DFT results

| formula | space group | system | method | result |
|---|---|---|---|---|
| Zr4CoCu | Cmmm, #65 | - | HSE06 | minimum optical phonon frequency ω_min at the Γ point (imaginary modes negative) 89.06 cm-1 |
| Ni3In | Pm-3m | - | HSE12 | minimum optical phonon frequency ω_min at the Γ point (imaginary modes negative) 143.8 cm-1 |
| PdPt2Te3Se3 | R3, #146 | - | r2SCAN+rVV10 | minimum optical phonon frequency ω_min at the Γ point (imaginary modes negative) 90.20 cm-1 |
| AsSBr | P-1, #2 | at 2 GPa | LDA | minimum optical phonon frequency ω_min at the Γ point (imaginary modes negative) 80.24 cm-1 |
| In3TeSeS | P3m1, #156 | - | PBEsol | minimum optical phonon frequency ω_min at the Γ point (imaginary modes negative) 54.01 cm-1 |
| SrHfP2 | R-3m, #166 | - | PBEsol | minimum optical phonon frequency ω_min at the Γ point (imaginary modes negative) 107.3 cm-1; phonon-limited basal-plane resistivity at 300 K 29.55 μΩ cm; 300 K lattice-scattering resistivity along c 38.20 μΩ cm; dimensionless electron–phonon coupling λ_el-ph 0.175; electronic mean free path ℓ at 300 K 15.07 nm |
| Zr2TaSiC4 | P3m1, #156 | +1.5% biaxial strain in the (11-20) plane | r2SCAN | minimum optical phonon frequency ω_min at the Γ point (imaginary modes negative) 56.33 cm-1 |
| Zr2TaRu6In3 | Cmmm, #65 | - | r2SCAN | minimum optical phonon frequency ω_min at the Γ point (imaginary modes negative) 107.2 cm-1 |